In experiments on Si (Fd-3m), the defect level above the valence band is 1 eV (for C, acceptor (0/-), interstitial) and the defect level below the conduction band is 0.1 eV (for C, acceptor, interstitial carbon (split-interstitial)). With DD-r2SCAN, we obtain for an interstitial C atom in elemental silicon (spin-polarized, total moment 0 μB at charge state 0 and 1 μB at charge state -1) an E(0/−) - E_VBM of 0.94 eV and an E_CBM - E(0/−) of 0.20 eV. With RPBE on rescaled r2SCAN geometries, we obtain for the V_N–Br complex in hafnium(III) nitride (Fm-3m) (Br with 6 Hf and 12 N neighbors, including N vacancy formation, chemical potentials from gaseous Br₂ for Br and the pure element for N) (remark: not checked against measurements) a dissolution energy neglecting zero-point vibrations of 7.18 eV and a ZPE-corrected solution energy (ZPE from r2SCAN) of 7.22 eV. Calculations on a surface Ga atom (bonded to 4 O, and to O of the adsorbate; 1.9 Å below the adsorbate-free surface's top heavy atom) beside the adsorbed product of the step OH* + MeSO3H → O3SMe* + H2O on (010)-oriented β-Ga₂O₃ with a hydroxylated surface (terminal OH: 5.8 × 10¹⁴ cm⁻², bridging OH: 5.8 × 10¹⁴ cm⁻²) (coverage 0.73 × 10¹⁴ cm⁻²) with PBEsol ΔSCF on r2SCAN+rVV10 geometries (remark: its lab check passed, but had no case like this; its calibration, in a metal, may not carry over; the product may have lower forms) yield a Ga 2p3/2 binding energy (referenced to the vacuum level of the adsorbate-free surface, calibrated to one measured line) of 1122.73 eV. Calculations on the band of the O-H stretch of hydrogen-bonded OH bonded to Hf and Si (one mode per cell) at the reacting site after the step O-Hf(C5H5)(OH)2* + H2O → O-Hf(OH)3* + CpH (earlier: HfCp(NMe2)3 binds at O-H and loses NMe2 as HNMe2, then H2O replaces the grafted group's NMe2 with OH, releasing HNMe2 (twice)) on hydroxylated (101) face of α-cristobalite SiO₂ with 4.9 OH nm⁻² present as single silanols (lateral cell size 1.6 nm²) with r2SCAN+rVV10 (remark: such values missed their lab check in r2SCAN+rVV10; the product may have lower forms; rough for a hydrogen-bonded group) yield an anharmonicity-corrected wavenumber (Morse model) of 3222 1/cm. Calculations on the reaction O(surface) + 1/2 S2(g) → S(surface) + 1/2 O2(g) on initially bare rutile TiO2(110), after replacing 0.9 O per nm² by S (lateral cell area of 1.15 nm²) with RPBE//r2SCAN+rVV10 (remark: not checked against measurements; sensitive to the slab's thickness) yield a mean energy change of the reaction on going from zero to this coverage of 2.38 eV. Calculations on gaseous Co(SiCl3)(CO)3 with ωB97X-D3(BJ) yield an electric dipole moment of 1.16 D. With rev-vdW-DF2, we obtain for the reaction SiH2I2* → SiH2I* + I* on Ni-terminated δ-Ni2Si(100) (axes b < a < c) precovered with 5.7 Cl per nm² (1.05 nm² cell) (remark: this method missed its lab check on clean surfaces' barriers; an adsorbed state may be short-lived; it may split as it lands) an activation energy from the adsorbed reactant of 0.28 eV. With ωB97X-D3(BJ), we obtain for gaseous Co(CO)2(NO)(PMe3)⁺ (doublet, cation of: dicarbonyl(nitrosyl)(trimethylphosphine)cobalt) a center–ligand internuclear distance R(Co–C) of 1.923 angstrom, an interatomic distance d(Co-N) of 1.734 angstrom, an interatomic distance d(Co-P) of 2.300 angstrom, an angle between two Co–C bonds of 104 degrees, a minimum C-Co-N angle of 126 degrees and a largest C–Co–N bond angle of 128 degrees. With r2SCAN-D4/SMD//B3LYP-D4, we obtain for Si-Ge bond breaking by NH₂O⁻(aq) in SiGe modeled as a SiH(OH)₂-GeH₃ cluster (with 3 extra explicit water molecules and 1 M etchant, via an associative route) (remark: this method missed its lab check; the change with temperature is unreliable; ωB97M-V's barriers for Ge and SiGe are far above those from measured etch rates) a log10 of the Eyring rate constant per bond (s⁻¹) at 80 °C and 1 M etchant of 6.5. With HSE06 (relaxed in HSE06), we obtain for interstitial oxygen in amorphous gallium zinc oxide (Ga:Zn = 2:1) (at a site where it rests at charge 0 as a peroxide ion, with O bonded to Ga at 1.95 Å, Zn at 2.03 Å, Ga at 2.03 Å, and O bonded to Ga at 1.99 Å, Zn at 2.22 Å) (remark: a learned potential made the glass; not checked against measurements, and a related check on crystals missed; one site in one model; includes a lasting rearrangement of the glass) an E(0/2−) - E_VBM of 1.43 eV. With r2SCAN+rVV10, we obtain for the reaction H(g) + SiH2Cl* → SiH2* + HCl(g) (abstraction by a radical) at a surface C atom at a step's edge on stepped (0001) surface of 4H-SiC (bilayer step height), all other surface sites capped by H (neighbouring C site occupied by H, cell area 2.62 nm²) a d(H–Cl) at the TS (bond formed) of 1.56 angstrom, a transition-state interatomic distance of the Si–Cl bond broken in the reaction of 2.31 angstrom and a lower bound on the imaginary vibrational wavenumber of the transition state of 469 1/cm. With HSE06 ΔSCF on r2SCAN+rVV10 geometries, we obtain for an O atom (bonded to C, and to Al of the surface; O-C 1.33 Å, O-surface Al 1.77 Å; one of 2 alike) of intact adsorbed Mo(CO)6 on bare AlN(10-10) (coverage 1.08 per nm²) (remark: not checked against measurements; a bond of the surface opens) a shift in O 1s binding energy from O bonded to C in gaseous hexacarbonylmolybdenum of -3.87 eV. With r2SCAN + T-matrix and Boltzmann transport, we obtain for Fe on B's site in BN (F-43m) (charge -1, 4 unpaired electrons, no free-carrier scattering, 1e20 defects/cm³) (remark: this method missed its lab check on dopants that give free carriers; the defect's scattering is probably a little low; leaves out scattering by the defect's spin or reorientation) a relative lowering of the 300 K lattice thermal conductivity of 59 % and an added lattice thermal resistivity Δ(1/κL) at 300 K of 1.8 m K/kW. Calculations on the reaction Al(CH3)3(g) → Al(CH3)2* + CH3* (dissociative adsorption; Al(CH3)2 goes to the Ge rest atom and CH3 to the Ge adatom) at an adatom and the nearest rest atom (bare Ge and bare Ge) on clean Ge(111)-2×2 with adatoms (1.66 nm² cell) with transition-state theory on HSE06-D3(BJ)//r2SCAN+rVV10 (remark: r2SCAN+rVV10 missed its lab check on barriers) yield a common logarithm of the rate constant in s⁻¹ for the adsorbed reactant to cross the barrier at 300 °C of 9.8, a common logarithm of the rate constant in s⁻¹ for the adsorbed reactant to cross the barrier at 400 °C of 10.2 and a common logarithm of the rate constant in s⁻¹ for the adsorbed reactant to cross the barrier at 500 °C of 10.5. Calculations on the reaction SiH3Cl* → SiH3* + Cl* on Si-terminated Mo3Si(110) precovered with 8.9 Cl per nm² (1.35 nm² cell) with harmonic transition-state theory on rev-vdW-DF2 (remark: this method missed its lab check on clean surfaces' barriers; the saddle has no imaginary mode on a rigid slab; the layer rearranges into a higher form than its reference, and a lower one may exist; DFT didn't follow the whole path) yield a log10(k1/s⁻¹), forward step, T = 200 °C of -18.4, a log10(k1/s⁻¹), forward step, T = 300 °C of -13.5, a log10(k1/s⁻¹), forward step, T = 400 °C of -10.0 and a common logarithm of the reaction probability per surface collision from the gas phase at 300 °C, layer blocking not included of -26.5. Calculations on an O atom (bonded to 4 Zn; 3.57 Å from the defect) at interstitial H (charge -1; as a hydroxyl; nearest metals Zn at 2.7 Å, In at 2.7 Å, Zn at 2.8 Å, Zn at 3.1 Å and Zn at 3.1 Å) in amorphous ternary oxide containing indium and zinc in a mole ratio of 1 to 2 with DFT (r2SCAN) (remark: such values missed their lab check; a learned potential made the glass; it may ionize in a larger cell; metals trap two of the electrons, and in HSE06 such forms are almost never as stable as charge +1; includes a lasting rearrangement of the glass; the sign means little, as η is near 1) yield a ¹⁷O C_Q of -2.65 MHz and an electric-field-gradient (EFG) asymmetry η of 0.93.